Within PBEsol, Ru₄VGe₃ (I4/mmm) (remark: without LO-TO splitting) is found to have a top optical phonon of 302 cm-1.

the Al₂Ga₃P₃Sb₂ (11-20) surface (R3m) (d_slab = 8.1 Å) was studied in r²SCAN+SOC (remark: doubtful: it includes the strain energy of another functional's geometry), where its surface energy equals 0.61 J/m2.